Calculated properties

r²SCAN run on CaLaZn10 [Pmmm, No. 47] finished: shear modulus = 45.9 GPa, Young's modulus = 115 GPa, Poisson ratio = 0.25, density = 6.60 g/cm³, hydrostatic bulk modulus = 76.3 GPa, universal anisotropy index = 0.31
r2SCAN+rVV10 run on CF4 [C2/c, No. 15] finished: shear modulus = 5.4 GPa, Young's modulus = 13.8 GPa, Poisson ratio = 0.27, density = 2.46 g/cm³, hydrostatic bulk modulus = 10.0 GPa, universal anisotropy index = 1.2
r2SCAN+U run on Ca2ZnFeSi4O12 [C2, No. 5] finished: shear modulus = 48.5 GPa, Young's modulus = 128 GPa, Poisson ratio = 0.32, density = 3.75 g/cm³, hydrostatic bulk modulus = 112 GPa, universal anisotropy index = 1.8
r²SCAN run on ScMgGe2 [P4/mmm, No. 123] finished: shear modulus = 24.5 GPa, Young's modulus = 66.4 GPa, Poisson ratio = 0.36, density = 4.84 g/cm³, hydrostatic bulk modulus = 76.1 GPa, universal anisotropy index = 1.5
r²SCAN run on Y2ScGaO [P4/mmm] finished: shear modulus = 56.2 GPa, Young's modulus = 141 GPa, Poisson ratio = 0.25, density = 5.32 g/cm³, hydrostatic bulk modulus = 95.0 GPa, universal anisotropy index = 0.26
r2SCAN+rVV10 run on orthorhombic GeS finished: shear modulus = 23.6 GPa, Young's modulus = 56.4 GPa, Poisson ratio = 0.20, density = 4.12 g/cm³, hydrostatic bulk modulus = 26.4 GPa, universal anisotropy index = 1.5; vs experimental value: density 4.24 g/cm³ (single crystal, 298 K), bulk modulus 40.7 GPa (alpha-SnS type)
r²SCAN run on Sr2BiVO6 [Cmc21] finished: shear modulus = 25.9 GPa, Young's modulus = 67.8 GPa, Poisson ratio = 0.31, density = 5.33 g/cm³, hydrostatic bulk modulus = 53.5 GPa, universal anisotropy index = 1.3
r²SCAN run on CaGaGe3 [P21/m] finished: shear modulus = 39.7 GPa, Young's modulus = 96.7 GPa, Poisson ratio = 0.22, density = 4.81 g/cm³, hydrostatic bulk modulus = 55.9 GPa, universal anisotropy index = 0.37
r²SCAN run on Sc6PtSn2 [P-62m, No. 189] finished: shear modulus = 26.3 GPa, Young's modulus = 70.9 GPa, Poisson ratio = 0.35, density = 5.70 g/cm³, hydrostatic bulk modulus = 76.7 GPa, universal anisotropy index = 6.2
r2SCAN+rVV10 run on K3Ag3As2 [R-3m] finished: shear modulus = 13.5 GPa, Young's modulus = 35.1 GPa, Poisson ratio = 0.30, density = 4.57 g/cm³, hydrostatic bulk modulus = 29.2 GPa, universal anisotropy index = 2.2
r²SCAN run on La4Pd3Cu [Pmm2, No. 25] finished: shear modulus = 14.0 GPa, Young's modulus = 39.2 GPa, Poisson ratio = 0.40, density = 7.61 g/cm³, hydrostatic bulk modulus = 63.7 GPa, universal anisotropy index = 0.94
r²SCAN run on Mn2CrVSe6 [R3, No. 146] finished: shear modulus = 33.5 GPa, Young's modulus = 87.8 GPa, Poisson ratio = 0.31, density = 5.55 g/cm³, hydrostatic bulk modulus = 77.2 GPa, universal anisotropy index = 0.19